DFT results

At the HSEsol level, an ultrathin sheet of rhombohedral Y2CI2 in R-3m, rhombohedral (2L) shows an electron affinity of 4.53 eV.
According to r2SCAN+rVV10, a (100)-oriented surface of tetragonal CoCaSb2 in P4/nmm, tetragonal (8.5 Å thick film) (remark: doubtful: it includes the strain energy of another functional's geometry) has an E_surf of 0.84 J/m^2.